{"compound": "a-SiO2 functionalized with OH at 4.1 groups/nm²", "system": "surface O atom (bonded to 2 Si, and to Al of the adsorbate; 1.0 Å below the adsorbate-free surface's top heavy atom) beside reacted AlHMe2 (split into C2H6Al (on O) and H (on Si)), coverage 0.69 per nm²", "method": "r2SCAN ΔSCF on r2SCAN+rVV10 geometries", "remark": "its lab check passed, but had no case like this; one small patch, and a learned potential made the glass; the surface is metastable, as it has a lower form; other products may be lower", "O 1s core ionization energy (relative to the vacuum level of the surface with no adsorbate, calibrated using one experimental peak) [eV]": 539.20, "ΔE_B(O 1s) relative to the substrate line [eV]": 1.00, "O 1s CLS in the initial-state approximation, relative to the substrate peak [eV]": 1.12, "relaxation contribution to the O 1s chemical shift with respect to the substrate peak [eV]": -0.12}